Computed values

With r²SCAN, we obtain for gold diffusion by exchange with a vacancy in AlCTi2 in P6_3/mmc, no. 194 (on Al's site, paired with a vacancy of Al) a q_Bader(Au) at the transition state of -1.85 e, a transition-state gold magnetic moment of 0 Bohr magnetons, a transition-state relaxation volume of 1.9 Å^3, a closest Au-Ti contact in the saddle-point configuration of 2.83 Å and a closest Au-Al contact in the saddle-point configuration of 2.83 Å. With r²SCAN, we obtain for Au on Nb's site in amorphous Ni60Nb40 (mean over sites) (remark: a learned potential made the glass) an atoms-in-molecules (AIM) charge on Au of -0.91 e, a Bader volume of Au of 19.9 Å^3, a magnetic moment of the gold atom, m(Au) of 0 Bohr magnetons and a d_NN of Au of 2.64 Å.